compound	system	theory	remark	Bader charge of O (ground state) [e]	Bader charge of O (with the core hole, counting its charge) [e]	adsorbate's gain of Bader electrons with the core hole (which overstates the charge transfer)
α-cristobalite SiO2(101) surface with 4.9 single silanol groups per nm²	O atom (in C4H11O2Si; bonded to H and Si; accepting an H bond from O, donating an H bond to O) of the adsorbed product of the step O-Si(nPr)(OMe)2* + H2O → O-Si(nPr)(OH)(OMe)* + MeOH (earlier: Si(nPr)(OMe)3 binds at O-H and loses OMe as MeOH), surface coverage 0.61 nm⁻²	r²SCAN on r²SCAN+rVV10 geometries	the product may have lower forms	-1.48	-0.90	0.13